Compound & Symmetry & Case & Method & Remark & Result \\
\hline
ordered Ga$_{0.25}$Al$_{0.75}$P & P$\bar{4}$3m, cubic & copper at the aluminum position (Cu$_{\mathrm{Al}}$), ordered alloy, at the chemical-potential limit that minimizes the defect formation energy, μ_Cu = -0.08 eV and μ_Al = -1.28 eV referenced to the elements & r2SCAN with HSE06 band edges & not checked against measurements & E$_{form}$ at the VBM (q = +1) 1.63 eV; E$_{form}$ at the VBM (q = 0) 1.82 eV; E$_{form}$ at the VBM (q = -2) 3.99 eV \\
YAG (Y$_{3}$Al$_{5}$O$_{12}$) & Ia$\bar{3}$d, cubic & lead at the yttrium position (Pb$_{\mathrm{Y}}$), at the chemical-potential limit giving the lowest formation energy, Δμ(Pb) = -1.39 eV, Δμ(Y) = -8.43 eV (elemental references) & r2SCAN with HSE06 band edges + a polaron self-interaction correction & not checked against measurements & E$_{form}$ at the VBM (q = 0) 1.19 eV \\
InAl7N8 & Cm & interstitial Mn, an ordered alloy, with chemical potentials relative to the elements of -1.12 eV for Mn & r2SCAN with HSE06 band edges & a lower state may be missing; not checked against measurements & E$_{form}$ at the VBM (q = +2) 0.50 eV; E$_{form}$ at the VBM (q = +1) 4.01 eV; E$_{form}$ at the VBM (q = 0) 7.28 eV; E$_{form}$ at the VBM (q = -1) 11.98 eV; E$_{form}$ at the VBM (q = -2) 17.14 eV; defect formation energy at mid-gap 5.03 eV \\
ferroelectric orthorhombic HfO$_{2}$ & - & lithium at the hafnium position (Li$_{\mathrm{Hf}}$), μ$_{i}$ = μ$_{i}$(pure element) for every species & HSE06 & a hybrid suits this metal reservoir poorly; not checked against measurements & E$_{form}$ at the VBM (q = +3) 8.45 eV \\
Pb$_{2}$ZrTiO$_{6}$ & R3m, rhombohedral & chromium at the lead position (Cr$_{\mathrm{Pb}}$), 3a site, 9-fold coordinated by O, average neighbour distance 2.77 Å, at the chemical potentials giving the lowest formation energy, μ_Cr = -2.4 eV and μ_Pb = 0 eV referenced to the elements & r2SCAN with HSE06 band edges & a lower state may be missing; not checked against measurements & E$_{form}$ at the VBM (q = -4) 17.58 eV; defect formation energy at mid-gap 1.93 eV \\
YAl$_{3}$N$_{4}$ & Cm, monoclinic & lithium in an interstitial position (Li$_{\mathrm{i}}$), ordered alloy, at the chemical-potential limit that minimizes the defect formation energy, μ_Li = 0 eV referenced to the element & r2SCAN with HSE06 band edges & a lower state may be missing; not checked against measurements & E$_{form}$ at the VBM (q = +1) -2.21 eV; E$_{form}$ at the VBM (q = -1) 5.51 eV; defect formation energy at mid-gap -0.36 eV \\
MgZnO2 & Pmc21 & Rh on Mg's site, an ordered alloy, in the growth that favours it most, with chemical potentials relative to the elements of 0 eV for Rh and -4.36 eV for Mg & r2SCAN with HSE06 band edges & the host itself is unstable; the chemical potentials are unsure; not checked against measurements & E$_{form}$ at the VBM (q = +2) -1.07 eV; E$_{form}$ at the VBM (q = +1) 0.03 eV; E$_{form}$ at the VBM (q = 0) 2.00 eV; E$_{form}$ at the VBM (q = -1) 5.88 eV; E$_{form}$ at the VBM (q = -2) 10.69 eV; defect formation energy at mid-gap 1.96 eV \\
rhombohedral BaTiO$_{3}$ & - & chromium in an interstitial position (Cr$_{\mathrm{i}}$), μ$_{i}$ = μ$_{i}$(pure element) for every species & HSE06 & a lower state may be missing; an unsure finite-size correction; a hybrid suits this metal reservoir poorly; not checked against measurements & E$_{form}$ at the VBM (q = +6) -6.61 eV \\
Si$_{2}$CN$_{4}$ & Aea2, orthorhombic & vanadium at the carbon position, growth conditions Δμ_V = -2.71 eV and Δμ_C = 0 eV, measured from the elemental solids or gases & r2SCAN with HSE06 band edges & the host itself is unstable; the chemical potentials are unsure; not converged with the cell's size; not checked against measurements & E$_{form}$ at the VBM (q = +1) 1.51 eV; E$_{form}$ at the VBM (q = 0) 3.99 eV; E$_{form}$ at the VBM (q = -1) 7.77 eV; E$_{form}$ at the VBM (q = -2) 11.82 eV; defect formation energy at mid-gap 3.99 eV \\
zinc-blende CdS & F-43m & Bi on Cd's site, in the growth that favours it most, with chemical potentials relative to the elements of 0 eV for Bi and -0.91 eV for Cd & r2SCAN with HSE06 band edges + a polaron self-interaction correction & not checked against measurements & E$_{form}$ at the VBM (q = 0) 1.34 eV \\
HfSiO4 & I41/amd & interstitial Fe, with the pure elements as reservoirs & HSE06 & a lower state may be missing; a hybrid suits this metal reservoir poorly; not checked against measurements & E$_{form}$ at the VBM (q = -1) 11.38 eV; E$_{form}$ at the VBM (q = -2) 17.56 eV \\
α-AlF$_{3}$ & - & gold in an interstitial position (Au$_{\mathrm{i}}$), under the most favourable growth conditions for the dopant, Δμ_Au = 0 eV relative to the elemental phase & r2SCAN with HSE06 band edges & a lower state may be missing; an unsure finite-size correction; not checked against measurements & E$_{form}$ at the VBM (q = +3) -2.36 eV; E$_{form}$ at the VBM (q = +2) -2.44 eV \\
ordered Mg$_{0.25}$Zn$_{0.75}$Se & P$\bar{4}$3m, cubic & silicon in an interstitial position (Si$_{\mathrm{i}}$), ordered alloy, at the chemical-potential limit that minimizes the defect formation energy, μ_Si = 0 eV referenced to the element & r2SCAN with HSE06 band edges & a lower state may be missing; an unsure finite-size correction; not checked against measurements & E$_{form}$ at the VBM (q = +3) 0.84 eV \\
ceria (CeO2) & Fm-3m & Gd on Ce's site, in the growth that favours it most, with chemical potentials relative to the elements of -7.72 eV for Gd and -8.97 eV for Ce & r2SCAN with HSE06 band edges & the guest's 4f shell is frozen; not checked against measurements & E$_{form}$ at the VBM (q = +2) -0.44 eV; E$_{form}$ at the VBM (q = +1) 0.37 eV; E$_{form}$ at the VBM (q = -1) 2.06 eV; defect formation energy at mid-gap 0.25 eV \\
cubic La$_{2}$O$_{3}$ & Ia$\bar{3}$, cubic & chlorine in an interstitial position (Cl$_{\mathrm{i}}$), μ$_{i}$ = μ$_{i}$(pure element) for every species & HSE06 & a lower state may be missing; not checked against measurements & E$_{form}$ at the VBM (q = +1) 0.23 eV \\
B4 ZnO & - & silicon at the oxygen position (Si$_{\mathrm{O}}$), at the chemical-potential limit giving the lowest formation energy, Δμ(Si) = -2.73 eV, Δμ(O) = -3.28 eV (elemental references) & r2SCAN with HSE06 band edges & an unsure finite-size correction; not checked against measurements & E$_{form}$ at the VBM (q = +6) -3.63 eV; E$_{form}$ at the VBM (q = +5) -2.70 eV; E$_{form}$ at the VBM (q = +4) -2.77 eV; defect formation energy at mid-gap 2.31 eV \\
zinc blende ZnS & - & nickel in an interstitial position (Ni$_{\mathrm{i}}$), under the most favourable growth conditions for the dopant, Δμ_Ni = 0 eV relative to the elemental phase & r2SCAN with HSE06 band edges & a lower state may be missing; not checked against measurements & E$_{form}$ at the VBM (q = +2) -0.13 eV; E$_{form}$ at the VBM (q = +1) 0.47 eV; E$_{form}$ at the VBM (q = 0) 2.15 eV; defect formation energy at mid-gap 2.15 eV \\
rhombohedral MoS$_{2}$ & - & potassium in an interstitial position (K$_{\mathrm{i}}$), under the most favourable growth conditions for the dopant, Δμ_K = -1.59 eV relative to the elemental phase & r2SCAN+rVV10 with HSE06 band edges & a lower state may be missing; not converged with the cell's size; not checked against measurements & E$_{form}$ at the VBM (q = +1) 1.89 eV; defect formation energy at mid-gap 2.61 eV \\
ordered Hf$_{0.5}$Zr$_{0.5}$O$_{2}$ & P2$_{1}$, monoclinic & scandium at the zirconium position (Sc$_{\mathrm{Zr}}$), ordered alloy, at the chemical-potential limit that minimizes the defect formation energy, μ_Sc = -8.01 eV and μ_Zr = -9.04 eV referenced to the elements & r2SCAN with HSE06 band edges + a polaron self-interaction correction & not checked against measurements & E$_{form}$ at the VBM (q = 0) 1.62 eV \\
ZrSiO4 & I41/amd & Re on Si's site, with the pure elements as reservoirs & HSE06 & a hybrid suits this metal reservoir poorly; not checked against measurements & E$_{form}$ at the VBM (q = -1) 12.78 eV; E$_{form}$ at the VBM (q = -3) 24.04 eV \\
cristobalite-like GeSe2 & I-42d & F on Se's site, with the pure elements as reservoirs & HSE06 & not checked against measurements & E$_{form}$ at the VBM (q = -3) 4.31 eV \\
ordered AlSb$_{0.75}$As$_{0.25}$ & P$\bar{4}$3m, cubic & cobalt at the aluminum position (Co$_{\mathrm{Al}}$), ordered compound, μ$_{i}$ set to the pure elements & HSE06 & not converged with the cell's size; a hybrid suits this metal reservoir poorly; not checked against measurements & E$_{form}$ at the VBM (q = 0) 1.50 eV \\
Ga3AlP4 & P-43m & Au on Ga's site, an ordered alloy, in the growth that favours it most, with chemical potentials relative to the elements of 0 eV for Au and -0.74 eV for Ga & r2SCAN with HSE06 band edges & the defect may not keep this charge in a larger cell; not checked against measurements & E$_{form}$ at the VBM (q = +2) 2.45 eV \\
Al8SbAs7 & F-43m & Zn on Al's site, an ordered alloy, on the 16e site with 3 As + 1 Sb neighbours at a mean 2.49 Å, in the growth that favours it most, with chemical potentials relative to the elements of 0 eV for Zn and -0.4 eV for Al & r2SCAN with HSE06 band edges & not checked against measurements & E$_{form}$ at the VBM (q = 0) 0.88 eV; E$_{form}$ at the VBM (q = -1) 1.32 eV; defect formation energy at mid-gap 0.50 eV \\
Zn4SeS3 & P-43m & Rh on Zn's site, an ordered alloy, in the growth that favours it most, with chemical potentials relative to the elements of -0.14 eV for Rh and -0.94 eV for Zn & r2SCAN with HSE06 band edges & not checked against measurements & E$_{form}$ at the VBM (q = +2) 0.82 eV; E$_{form}$ at the VBM (q = +1) 1.03 eV; E$_{form}$ at the VBM (q = 0) 1.72 eV; E$_{form}$ at the VBM (q = -1) 3.90 eV; E$_{form}$ at the VBM (q = -2) 7.01 eV; E$_{form}$ at the VBM (q = -3) 10.49 eV \\
rhombohedral Bi$_{2}$Se$_{3}$ & - & silver at the bismuth position (Ag$_{\mathrm{Bi}}$), at the chemical-potential limit giving the lowest formation energy, Δμ(Ag) = -0.21 eV, Δμ(Bi) = -1.06 eV (elemental references) & r2SCAN+rVV10 with HSE06 band edges & not checked against measurements & E$_{form}$ at the VBM (q = -1) 1.25 eV; E$_{form}$ at the VBM (q = -2) 1.31 eV; defect formation energy at mid-gap 0.50 eV \\
ordered Ga$_{0.5}$Al$_{0.5}$Sb & P$\bar{4}$m2, tetragonal & cadmium at the gallium position (Cd$_{\mathrm{Ga}}$), ordered alloy, at the chemical-potential limit that minimizes the defect formation energy, μ_Cd = 0 eV and μ_Ga = -0.25 eV referenced to the elements & r2SCAN+rVV10 with HSE06 band edges + a hydrogenic model with r2SCAN's band mass & not checked against measurements & E$_{form}$ at the VBM (q = 0) 0.81 eV \\
galena (PbS) & - & cobalt at the lead position (Co$_{\mathrm{Pb}}$), at the chemical-potential limit giving the lowest formation energy, Δμ(Co) = 0 eV, Δμ(Pb) = -0.32 eV (elemental references) & r2SCAN+rVV10 with HSE06 band edges & not checked against measurements & E$_{form}$ at the VBM (q = +1) 1.45 eV; E$_{form}$ at the VBM (q = 0) 1.10 eV; E$_{form}$ at the VBM (q = -1) 1.85 eV; defect formation energy at mid-gap 1.10 eV \\
B-Ta2O5 & C2/c & Pd on Ta's site, with the pure elements as reservoirs & HSE06 & a hybrid suits this metal reservoir poorly; not checked against measurements & E$_{form}$ at the VBM (q = -4) 22.41 eV \\
ordered Sc$_{0.125}$Al$_{0.875}$N & Cm, monoclinic & manganese in an interstitial position (Mn$_{\mathrm{i}}$), ordered alloy, at the chemical-potential limit that minimizes the defect formation energy, μ_Mn = 0 eV referenced to the element & r2SCAN with HSE06 band edges & a lower state may be missing; the host itself is unstable; the chemical potentials are unsure; not checked against measurements & E$_{form}$ at the VBM (q = +2) -0.91 eV; E$_{form}$ at the VBM (q = +1) 2.12 eV; E$_{form}$ at the VBM (q = -1) 10.63 eV; E$_{form}$ at the VBM (q = -3) 22.16 eV; defect formation energy at mid-gap 4.44 eV \\
cubic perovskite SrTiO$_{3}$ & - & lithium in an interstitial position (Li$_{\mathrm{i}}$), under the most favourable growth conditions for the dopant, Δμ_Li = -0.44 eV relative to the elemental phase & r2SCAN with HSE06 band edges + a hydrogenic model with r2SCAN's band mass & a lower state may be missing; not checked against measurements & E$_{form}$ at the VBM (q = 0) 1.40 eV \\
ordered In$_{0.25}$Al$_{0.75}$As & P$\bar{4}$3m, cubic & magnesium at the indium position (Mg$_{\mathrm{In}}$), ordered alloy, at the chemical-potential limit that minimizes the defect formation energy, μ_Mg = -1.28 eV and μ_In = -0.72 eV referenced to the elements & r2SCAN with HSE06 band edges + a hydrogenic model with r2SCAN's band mass & not checked against measurements & E$_{form}$ at the VBM (q = 0) 1.23 eV \\